Calculated properties

Task: estimate the PBEsol result for Fe substituting for Pt (site 1 of 3) in Pt3Si (space group C2/m) (16.7% Fe).
Answer: cell length a 7.851 Å, cell length b 7.512 Å, c-axis length 5.456 Å, average distance from the impurity site to the 2 nearest atoms 2.325 Å and volume change per atom -4.359 %

Task: estimate the PBEsol result for a (100)-oriented surface of Y3GeTe2 (space group Immm) (8.4 Å film).
Answer: surface energy γ 1.10 J/m2